DFT results

Compound	Case	Method	Remark	Result
bare W(110)	reaction Hf(NEtMe)4 → C12H31HfN4* + H* (by C-H scission; Hf(NEtMe)4 = tetrakis(ethylmethylamido)hafnium) at a full inhibitor layer of butanethiol (bound by BuSH → C4H9* + S* + ½ H2; 2.7 per nm²), 1.48 nm² cell	optB88-vdW//r2SCAN+rVV10	not checked against measurements; a product has no bond to the surface, and might desorb; the inhibitors move aside, over an unknown barrier	reaction energy with the products still adsorbed, referenced to the separated reactants -0.66 eV
CFC(O)O(ads) → CC(O)O(ads) + F(ads) on the Rh(211) surface	-	optB88-vdW//rev-vdW-DF2	not checked against measurements	reaction energy with each species adsorbed separately -1.07 eV
a-SiO<sub>2</sub> with an OH site density of 4.1 sites/nm²	reaction O-H* + CoCp2 → O-Co(C5H5)* + CpH (CoCp2 = bis(cyclopentadienyl)cobalt) at a full inhibitor layer of bis(dimethylamino)dimethylsilane (bound by SiMe2(NMe2)2 + H* → SiC4H12N* + C2H7N; 2.1 per nm²), less one molecule per cell,, 1.45 nm² cell	rev-vdW-DF2//r2SCAN+rVV10	not checked against measurements; one patch of a glass that a learned potential made; the reference layer relaxed to a lower form; the slab has a lower form	reaction energy with the products still adsorbed, referenced to the separated reactants -0.21 eV; ΔE<sub>r</sub> for non-interacting reactants going to non-interacting products 0.78 eV
Ru(OH)(ads) → RuO(ads) + H(ads) on the Ru(0001) surface	-	r2SCAN+rVV10//rev-vdW-DF2	this method puts whole depositions too far uphill	reaction energy with each species adsorbed separately 0.12 eV
bond-breaking step that turns adsorbed NH<sub>2</sub> into adsorbed NH plus hydrogen adatom on Co/Si-terminated CoSi<sub>2</sub>(110)	-	RPBE//rev-vdW-DF2	not checked against measurements	reaction energy with each species adsorbed separately 0.18 eV
the reaction C2H2* → CHC* + H* on Si-terminated tetragonal WSi2(112)	-	optB88-vdW//rev-vdW-DF2	not checked against measurements	reaction energy with each species adsorbed separately -0.41 eV
decomposition of adsorbed SiH(CH<sub>3</sub>)<sub>2</sub> to adsorbed SiHCH<sub>3</sub> and adsorbed CH<sub>3</sub> on the Mo(110) surface	-	RPBE//rev-vdW-DF2	not checked against measurements	reaction energy with each species adsorbed separately -0.55 eV
surface reaction Al(N(CH<sub>3</sub>)<sub>2</sub>)3(ads) + IrCl(CO)<sub>3</sub>(ads) → Al(N(CH<sub>3</sub>)<sub>2</sub>)3Cl(ads) + Ir(CO)<sub>3</sub>(ads) on Al/Ir-terminated IrAl(110)	-	RPBE//rev-vdW-DF2	this method puts whole depositions too far uphill	reaction energy with each species adsorbed separately -0.25 eV
otherwise clean Si (001)-2×1 surface with −1.5% in-plane lattice strain	reaction SiH2* → SiH* + H* (decomposition of an adsorbed fragment; the group's H moves to a surface Si atom that is two bonds from its site) bridging the two atoms of one dimer (Si and Si), 2.29 nm² cell	RPBE//r2SCAN+rVV10	not checked against measurements; the path was followed in a higher electronic state	ΔE<sub>rxn</sub> 0.23 eV
the reaction SiHCH3* → CH3* + SiH* on Si-terminated TiSi(210) (axes b < c < a)	-	optB88-vdW//rev-vdW-DF2	not checked against measurements	reaction energy with each species adsorbed separately 0.73 eV
amorphous Si<sub>28</sub>B<sub>6</sub>P<sub>4</sub>O<sub>75</sub> (BPSG, 3 B : 2 P : 14 Si)	reaction B-O + NH3 → B-NH2 + H-O of one molecule with one B-O bond, at one 1.37 Å bond picked for a low transition state, with the attacked B bonded to 3 O, and the leaving O to 1 B and 1 Si at an angle of 144° to the bond	rev-vdW-DF2 on r2SCAN+rVV10 geometries	the same calculation in r2SCAN+rVV10 missed its lab check on reaction energies; the glass is a bond-switching model	energy change on reaction, starting from the free gas and the gas-free glass (negative when favoured) 0.24 eV
SiH<sub>3</sub>CH<sub>3</sub>* dissociation into SiH<sub>2</sub>CH<sub>3</sub>* and H* on the Si-terminated (112) surface of tetragonal MoSi<sub>2</sub> with 14.5 preadsorbed F atoms per nm²	1.24 nm² cell	RPBE//rev-vdW-DF2	not checked against measurements; the surface itself rearranges; the layer has a lower arrangement that the search missed; may include a further rebuilding of the surface	reaction energy with each species adsorbed separately 0.71 eV
bond-breaking step that turns adsorbed AlBrI<sub>3</sub> into adsorbed AlI<sub>3</sub> plus bromine adatom on Al/Sc-terminated Al<sub>3</sub>Sc(111)	-	RPBE//rev-vdW-DF2	this method puts whole depositions too far uphill	reaction energy with each species adsorbed separately -0.68 eV
the reaction BO* → B* + O* on Ir(111)	-	r2SCAN+rVV10//rev-vdW-DF2	not checked against measurements	reaction energy with each species adsorbed separately 0.87 eV
reaction CuI* + Si(CH3)3* → Cu* + SiI(CH3)3* on Cu(111)	-	RPBE//rev-vdW-DF2	this method puts whole depositions too far uphill	reaction energy with each species adsorbed separately 0.27 eV
the reaction CH3N(CH2)NH2* → CH3NCH2* + NH2* on Mo/N-terminated β-Mo2N(001)	-	RPBE//rev-vdW-DF2	not checked against measurements	reaction energy with each species adsorbed separately -1.83 eV
CH<sub>3</sub>NH(a) → CH<sub>3</sub>N(a) + H(a) step on the C49-TiSi<sub>2</sub>(021) slab terminated by Si (bulk cell with a < c < b)	-	optB88-vdW//rev-vdW-DF2	not checked against measurements	reaction energy with each species adsorbed separately 0.02 eV
pristine AlN(10-10) surface	etch step (*Cl)2(*N)AlCl → the surface without it + AlCl3(g) (AlCl3 leaving; once the site has reacted with 3 Cl2), 0.93 nm² cell	rev-vdW-DF2//r2SCAN+rVV10	not checked against measurements	reaction energy including product desorption 2.43 eV
the reaction Nb(CO)* → Nb* + CO* on Si-terminated NbSi2(10-12)	-	optB88-vdW//rev-vdW-DF2	this method puts whole depositions too far uphill; the surface itself rearranges	reaction energy with each species adsorbed separately 0.51 eV
CN(a) → C(a) + N(a) step on an Al<sub>3</sub>Ta(110) slab with Al termination	-	r2SCAN+rVV10//rev-vdW-DF2	not checked against measurements	reaction energy with each species adsorbed separately 0.42 eV
a-InGaZnO<sub>4</sub> with an OH site density of 6.9 sites/nm²	reaction [C6H6N]* + Hf(NMe2)4 → NMe2* + [C6H6N]Hf(NMe2)3 (Hf(NMe2)4 = tetrakis(dimethylamido)hafnium) at a full inhibitor layer of aniline (bound by aniline + OH* → C6H6N* + H2O; 4.3 per nm²), less one molecule per cell,, 1.16 nm² cell	HSE06-D3(BJ)//r2SCAN+rVV10	not checked against measurements; may be too low, as electrons probably enter the slab's coarsely sampled conduction band; one patch of a glass that a learned potential made; the slab has a lower form	reaction energy with the products still adsorbed, referenced to the separated reactants 0.28 eV; ΔE<sub>r</sub> for non-interacting reactants going to non-interacting products 0.58 eV
surface step Co(CH<sub>2</sub>CHCH<sub>2</sub>)* + O* → Co* + CH<sub>2</sub>CHCH<sub>2</sub>O* on the Co(0001) surface	-	RPBE//rev-vdW-DF2	this method puts whole depositions too far uphill	reaction energy with each species adsorbed separately 0.65 eV
a-HfO<sub>2</sub> with an OH site density of 6.7 sites/nm²	reaction O-[C6H11]* + HfCp(NMe2)3 → O-Hf(C5H5)(NMe2)2* + [C6H11]NMe2 (HfCp(NMe2)3 = (cyclopentadienyl)tris(dimethylamido)hafnium) at a full inhibitor layer of 3-hexyne (bound by hexyne + H* → C6H11*; 2.5 per nm²), 1.19 nm² cell	ωB97M-V//r2SCAN+rVV10	not checked against measurements; one patch of a glass that a learned potential made	reaction energy with the products still adsorbed, referenced to the separated reactants -1.04 eV
CH<sub>3</sub>CH<sub>2</sub>CH<sub>2</sub>C* → CH<sub>3</sub>CH<sub>2</sub>CHC* + H* on the Al-terminated Al<sub>3</sub>Ti(110) surface	-	RPBE//rev-vdW-DF2	not checked against measurements	reaction energy with each species adsorbed separately 0.43 eV
amorphous Si3N4 with 4.3 NH2 and 4.3 NH per nm²	reaction N-H* + Si(nPr)(OMe)3 → N-Si(nPr)(OMe)2* + MeOH (Si(nPr)(OMe)3 = trimethoxy(propyl)silane), 1.16 nm² cell	rev-vdW-DF2//r2SCAN+rVV10	not checked against measurements; its edge-sharing tetrahedra may be unusually reactive; one patch of a glass that a learned potential made; the slab has a lower form	reaction energy with the products still adsorbed, referenced to the separated reactants -0.56 eV; ΔE<sub>r</sub> for non-interacting reactants going to non-interacting products -0.08 eV; product desorption energy 0.48 eV
BSG oxide with a 4:15 B-to-Si atomic ratio (simulation cell Si<sub>30</sub>B<sub>8</sub>O<sub>72</sub>)	reaction B-O + H2O → B-OH + H-O of one molecule with one B-O bond, at one 1.37 Å bond picked for a low transition state, with the attacked B bonded to 3 O, and the leaving O to 1 B and 1 Si at an angle of 124° to the bond	PBE0-D3(BJ) on r2SCAN+rVV10 geometries	the same calculation in r2SCAN+rVV10 missed its lab check on reaction energies; the glass is a bond-switching model	energy change on reaction, starting from the free gas and the gas-free glass (negative when favoured) -0.61 eV